Calculated properties

LAK + Boltzmann transport with a constant mean free path gives TaPt3 (P2_1/m, no. 11) (r2SCAN-optimized geometry with lattice parameters a < b < c) (remark: the same calculation in r2SCAN missed its lab check; a component's sign depends on the scattering that is assumed; so anisotropic that a polycrystal's value can lie far from the mean) an ordinary Hall coefficient R_0 in the weak-field limit at 295 K, averaged over directions (negative for electron-like carriers) of -5.05 ×10⁻¹⁰ m³/C. PBEsol + Boltzmann transport with a constant relaxation time gives ZrAu4 (Pnma, no. 62) (relaxed using the r2SCAN functional, b the shortest axis and c the longest) (remark: the same calculation in r2SCAN missed its lab check on Hall coefficients for a constant mean free path) a low-field Hall coefficient R_0 for H ∥ a at T = 295 K of -6.84 ×10⁻¹⁰ m³/C, an ordinary Hall effect (OHE) coefficient in a weak b-axis magnetic field at 295 K (negative for electrons) of -8.01 ×10⁻¹⁰ m³/C, a weak-field ordinary Hall constant at 295 K for a c-axis field (positive if hole-like) of -4.00 ×10⁻¹⁰ m³/C and an ordinary Hall coefficient R_0 in the weak-field limit at 295 K, averaged over directions (negative for electron-like carriers) of -6.29 ×10⁻¹⁰ m³/C. HSE06 + Boltzmann transport with a constant mean free path predicts that AgO (P42/mmc) (r2SCAN structure) (remark: the same calculation in r2SCAN missed its lab check) has a low-field Hall coefficient R_0 for H ∥ a at T = 295 K of -3.86 ×10⁻¹⁰ m³/C, a weak-field ordinary Hall constant at 295 K for a c-axis field (positive if hole-like) of 2.82 ×10⁻¹⁰ m³/C and an ordinary Hall coefficient R_0 in the weak-field limit at 295 K, averaged over directions (negative for electron-like carriers) of -1.64 ×10⁻¹⁰ m³/C. HSE06 + Boltzmann transport with a constant relaxation time predicts that AlB2-type ZrB2 (P6/mmm, no. 191) (r2SCAN-relaxed structure) (remark: the same calculation in r2SCAN missed its lab check on Hall coefficients for a constant mean free path) has a low-field Hall coefficient R_0 for H ∥ a at T = 295 K of -21.1 ×10⁻¹⁰ m³/C, a weak-field ordinary Hall constant at 295 K for a c-axis field (positive if hole-like) of -12.8 ×10⁻¹⁰ m³/C and an ordinary Hall coefficient R_0 in the weak-field limit at 295 K, averaged over directions (negative for electron-like carriers) of -18.3 ×10⁻¹⁰ m³/C. r²SCAN + Boltzmann transport with a constant mean free path predicts that Ti3AlC (Pm-3m) (r2SCAN structure) (remark: this method missed its lab check; the lattice has imaginary phonons at 295 K in one or more functionals) has a normal Hall coefficient at 295 K (low field, negative for n-type conduction) of 2.19 ×10⁻¹⁰ m³/C. LAK + Boltzmann transport with a constant relaxation time gives hexagonal close-packed Na (r2SCAN-relaxed structure) (remark: the same calculation in r2SCAN missed its lab check on Hall coefficients for a constant mean free path) a low-field Hall coefficient R_0 for H ∥ a at T = 295 K of -2.35 ×10⁻¹⁰ m³/C, a weak-field ordinary Hall constant at 295 K for a c-axis field (positive if hole-like) of -2.36 ×10⁻¹⁰ m³/C and an ordinary Hall coefficient R_0 in the weak-field limit at 295 K, averaged over directions (negative for electron-like carriers) of -2.35 ×10⁻¹⁰ m³/C. PBEsol + Boltzmann transport with a constant relaxation time gives Hf3Ni2Si3 (Cmcm, no. 63) (r2SCAN-optimized geometry with lattice parameters a < b < c) (remark: the same calculation in r2SCAN missed its lab check on Hall coefficients for a constant mean free path) a low-field Hall coefficient R_0 for H ∥ a at T = 295 K of -1.84 ×10⁻¹⁰ m³/C, an ordinary Hall effect (OHE) coefficient in a weak b-axis magnetic field at 295 K (negative for electrons) of 2.53 ×10⁻¹⁰ m³/C, a weak-field ordinary Hall constant at 295 K for a c-axis field (positive if hole-like) of 7.07 ×10⁻¹⁰ m³/C and an ordinary Hall coefficient R_0 in the weak-field limit at 295 K, averaged over directions (negative for electron-like carriers) of 2.59 ×10⁻¹⁰ m³/C. PBEsol + Boltzmann transport with a constant mean free path gives Rb3Au7 (Cmmm, no. 65) (r2SCAN cell and atomic positions, with b > c > a) (remark: the same calculation in r2SCAN missed its lab check; a component's sign depends on the scattering that is assumed; so anisotropic that a polycrystal's value can lie far from the mean) a low-field Hall coefficient R_0 for H ∥ a at T = 295 K of 2.41 ×10⁻¹⁰ m³/C, an ordinary Hall effect (OHE) coefficient in a weak b-axis magnetic field at 295 K (negative for electrons) of -3.69 ×10⁻¹⁰ m³/C, a weak-field ordinary Hall constant at 295 K for a c-axis field (positive if hole-like) of 4.14 ×10⁻¹⁰ m³/C and an ordinary Hall coefficient R_0 in the weak-field limit at 295 K, averaged over directions (negative for electron-like carriers) of 0.952 ×10⁻¹⁰ m³/C.